Computed values

Formula	Symmetry	Functional	Result
orthorhombic InF₃	Cmcm, no. 63	r²SCAN	mean Bader basin volume (In) 11.1 Å³; mean Bader basin volume (F) 16.2 Å³
monoclinic GaAgSc	C2/m, no. 12	r²SCAN	mean Bader basin volume (Sc) 12.2 Å³; mean Bader basin volume (Ag) 23.2 Å³; mean Bader basin volume (Ga) 20.4 Å³
Ba3MgRu2O9	P-3m1	r²SCAN	mean Bader basin volume (Ba) 20.7 Å³; mean Bader basin volume (Mg) 4.7 Å³; mean Bader basin volume (Ru) 9.7 Å³; mean Bader basin volume (O) 12.2 Å³
orthorhombic CoYCsS₃	Cmcm, no. 63	r2SCAN+rVV10	mean Bader basin volume (Cs) 36.4 Å³; mean Bader basin volume (Y) 14.1 Å³; mean Bader basin volume (Co) 12.8 Å³; mean Bader basin volume (S) 31.5 Å³
rhombohedral RuLi₆KO₆	R3̄m, no. 166	r²SCAN	mean Bader basin volume (K) 17.4 Å³; mean Bader basin volume (Li) 2.8 Å³; mean Bader basin volume (Ru) 10.1 Å³; mean Bader basin volume (O) 15.2 Å³
monoclinic Ti₂CrSe₆	C2/m, no. 12	r2SCAN+rVV10	mean Bader basin volume (Cr) 10.2 Å³; mean Bader basin volume (Ti) 9.4 Å³; mean Bader basin volume (Se) 28.2 Å³
triclinic Cu₂C₄N₂H₄SI₂	P1̄, no. 2	r2SCAN+rVV10	mean Bader basin volume (Cu) 13.9 Å³; mean Bader basin volume (C) 9.3 Å³; mean Bader basin volume (N) 12.9 Å³; mean Bader basin volume (H) 5.1 Å³; mean Bader basin volume (S) 24.0 Å³; mean Bader basin volume (I) 43.7 Å³
monoclinic PbInSr₂P	P2₁/m, no. 11	r2SCAN+rVV10	mean Bader basin volume (Sr) 21.9 Å³; mean Bader basin volume (In) 31.2 Å³; mean Bader basin volume (Pb) 50.5 Å³; mean Bader basin volume (P) 37.3 Å³
orthorhombic PtRh₅Ni₆	Immm, no. 71	r²SCAN	mean Bader basin volume (Ni) 10.4 Å³; mean Bader basin volume (Rh) 14.4 Å³; mean Bader basin volume (Pt) 16.5 Å³
Sc5HfAs6	C2/m	r²SCAN	mean Bader basin volume (Sc) 11.0 Å³; mean Bader basin volume (Hf) 14.1 Å³; mean Bader basin volume (As) 29.1 Å³
orthorhombic CuCa₂Ba	Cmcm, no. 63	r²SCAN	mean Bader basin volume (Ba) 38.9 Å³; mean Bader basin volume (Ca) 29.3 Å³; mean Bader basin volume (Cu) 52.4 Å³
monoclinic Bi₂Rh	P2₁/c, no. 14	r²SCAN	mean Bader basin volume (Rh) 20.0 Å³; mean Bader basin volume (Bi) 27.2 Å³
θ-Fe₃C	-	r²SCAN	mean Bader basin volume (Fe) 9.9 Å³; mean Bader basin volume (C) 8.8 Å³
Ca2CdOsO6	R3	r²SCAN	mean Bader basin volume (Ca) 12.0 Å³; mean Bader basin volume (Cd) 14.3 Å³; mean Bader basin volume (Os) 10.2 Å³; mean Bader basin volume (O) 13.6 Å³
monoclinic CaEuCN₂Cl₂	Cm, no. 8	r²SCAN	mean Bader basin volume (Ca) 13.3 Å³; mean Bader basin volume (Eu) 19.6 Å³; mean Bader basin volume (C) 6.2 Å³; mean Bader basin volume (N) 17.4 Å³; mean Bader basin volume (Cl) 30.7 Å³
cubic Be₁₃Er	Fm3̄c, no. 226	r²SCAN	mean Bader basin volume (Er) 15.1 Å³; mean Bader basin volume (Be) 8.9 Å³
tetragonal Al₄Au₃RhY₂	P4̄m2, no. 115	r²SCAN	mean Bader basin volume (Y) 16.1 Å³; mean Bader basin volume (Rh) 25.5 Å³; mean Bader basin volume (Au) 32.9 Å³; mean Bader basin volume (Al) 8.1 Å³
trigonal Nb₂AuAgS₄	P3̄m1, no. 164	r²SCAN	mean Bader basin volume (Ag) 22.5 Å³; mean Bader basin volume (Au) 23.3 Å³; mean Bader basin volume (Nb) 13.2 Å³; mean Bader basin volume (S) 19.9 Å³
tetragonal AuMg₈	I4/mmm, no. 139	r²SCAN	mean Bader basin volume (Mg) 16.6 Å³; mean Bader basin volume (Au) 55.4 Å³
monoclinic MnAg₃Br₈	C2/m, no. 12	r2SCAN+U+rVV10	mean Bader basin volume (Ag) 18.1 Å³; mean Bader basin volume (Mn) 12.2 Å³; mean Bader basin volume (Br) 32.3 Å³
tetragonal Ni₄Fe₃	I4/mmm, no. 139	r²SCAN	mean Bader basin volume (Fe) 10.8 Å³; mean Bader basin volume (Ni) 11.5 Å³
orthorhombic Rh₆NbTi₅	Immm, no. 71	r²SCAN	mean Bader basin volume (Ti) 9.5 Å³; mean Bader basin volume (Nb) 14.9 Å³; mean Bader basin volume (Rh) 19.3 Å³
rhombohedral ScTlCs₂I₆	R3̄, no. 148	r2SCAN+rVV10	mean Bader basin volume (Cs) 43.5 Å³; mean Bader basin volume (Tl) 31.7 Å³; mean Bader basin volume (Sc) 11.4 Å³; mean Bader basin volume (I) 53.5 Å³
tetragonal Ag₂MgCa	P4/mmm, no. 123	r²SCAN	mean Bader basin volume (Ca) 14.8 Å³; mean Bader basin volume (Mg) 7.0 Å³; mean Bader basin volume (Ag) 32.2 Å³